formula, symmetry, system, theory, result, expt.
Pb2 Si2 Sr1, P3̄m1, -, PBEsol, lowest optical phonon at the zone centre (negative if imaginary) 67.81 cm⁻¹, -
fluorite-type CoSi2, Fm-3m, +3% uniaxial strain along [110], PBE, lowest optical phonon at the zone centre (negative if imaginary) 297.2 cm⁻¹, -
Co2 Ni3 Pd2 Pt1, Pmm2, -, PET-OMat-S (machine-learned potential), lowest optical phonon at the zone centre (negative if imaginary) 102.0 cm⁻¹, -
germanium monosulfide, -, 2D form, PBEsol, lowest optical phonon at the zone centre (negative if imaginary) 83.14 cm⁻¹, -
titanium(III) oxide, R3̄m, under an applied pressure of 3 GPa, PBE, lowest optical phonon at the zone centre (negative if imaginary) -166.9 cm⁻¹, -
Hf1 N2 Nb1, P6̄, -, PET-OMat-S (machine-learned potential), lowest optical phonon at the zone centre (negative if imaginary) 135.8 cm⁻¹, -
titanium monosilicide, Cmmm, "+3% biaxial strain parallel to (001), zero out-of-plane strain", LDA, lowest optical phonon at the zone centre (negative if imaginary) 120.6 cm⁻¹, -
L12 TaIr₃, -, "+2.25% biaxial strain parallel to (001), zero out-of-plane strain", vdW-DF-C09, lowest optical phonon at the zone centre (negative if imaginary) 107.0 cm⁻¹, -
Lu1 S2 Ta1, P6̄m2, -, PET-OMAD-S (machine-learned potential), lowest optical phonon at the zone centre (negative if imaginary) -49.62 cm⁻¹, -
MgZnO2, P3m1, -1.6% uniaxial strain along [0001], PBE, lowest optical phonon at the zone centre (negative if imaginary) 131.5 cm⁻¹; mean electronic relative permittivity 3.767, -
titanium aluminide, P6̄m2, -, SevenNet-0 (machine-learned potential), lowest optical phonon at the zone centre (negative if imaginary) 137.0 cm⁻¹, -
wurtzite boron nitride, -, (0001) in-plane biaxial strain of +1.5%, PBEsol, lowest optical phonon at the zone centre (negative if imaginary) 467.1 cm⁻¹; mean electronic relative permittivity 4.599, unstrained BN (phase not stated): electronic permittivity = 4.5 (optical dielectric constant)